When the removal of one surface atom as SiCl4(g) on Si0.5Ge0.5(100)-(2×1), with one H on each dimer atom, after adsorbing 3.3 HCl per nm² (1.23 nm² cell) is calculated with RPBE//r2SCAN+rVV10 (remark: not checked against measurements; a rebuilt layer, which a real surface needn't reach; an upper bound; one random arrangement of the alloy), the removal energy (at the easiest site found, with any ligands taken from the surface) is 0.96 eV.